r²SCAN+U gives MoSr2O4 in Cmce a density of 5.49 g/cm³ and an energy above competing phases of -6 meV/atom. r²SCAN+rVV10 gives CuRh2Ti in P4/mmm a density of 9.90 g/cm³, an energy above competing phases of 8 meV/atom, a cohesive energy of 5.75 eV/atom and a states at Fermi level of 0.93 per eV per atom. DFT (PBEsol) predicts that Hf3ScN in Pmn21 has a density of 10.89 g/cm³, an energy above competing phases of 50 meV/atom and a states at Fermi level of 0.67 per eV per atom. r2SCAN meta-GGA predicts that GaNb3 in P42/n has a density of 8.22 g/cm³, an energy above competing phases of 82 meV/atom, a cohesive energy of 5.73 eV/atom and a states at Fermi level of 0.84 per eV per atom. r2SCAN meta-GGA predicts that ε-V4Ag2O11 in C2/m has a density of 4.86 g/cm³, an energy above competing phases of 4 meV/atom and a cohesive energy of 5.39 eV/atom. r²SCAN+rVV10 predicts that La10Se19 in P42/n has a density of 6.27 g/cm³, an energy above competing phases of -5 meV/atom and a cohesive energy of 5.33 eV/atom. r²SCAN+rVV10 gives Hf2SiAs3 in P-4m2 a density of 9.41 g/cm³, an energy above competing phases of -2 meV/atom, a cohesive energy of 5.39 eV/atom and a states at Fermi level of 0.26 per eV per atom. r²SCAN+rVV10 predicts that MgCs2Br4 in Pnma has a density of 3.79 g/cm³, an energy above competing phases of 25 meV/atom and a cohesive energy of 3.25 eV/atom. r2SCAN meta-GGA predicts that LiNbO3-type TiZnO3 in R3c has a density of 5.22 g/cm³, an energy above competing phases of 35 meV/atom and a cohesive energy of 5.56 eV/atom. In experiments on TiZnO3 (R-3), the density is 5.12 g/cm³ (298 K). r2SCAN meta-GGA gives Ba5P2O2 in Ima2 a density of 4.62 g/cm³, an energy above competing phases of 10 meV/atom and a cohesive energy of 4.43 eV/atom. r²SCAN+D4 gives V2O2(OH)3 in Cm a density of 3.61 g/cm³ and an energy above competing phases of 4 meV/atom. Experimentally, V2O2(OH)3 (häggite, C2/m) has a density of 3.53 g/cm³ (from X-ray cell). r2SCAN meta-GGA gives Sn2Hf5 in R-3m a density of 12.35 g/cm³, an energy above competing phases of 126 meV/atom, a cohesive energy of 5.68 eV/atom and a states at Fermi level of 0.94 per eV per atom.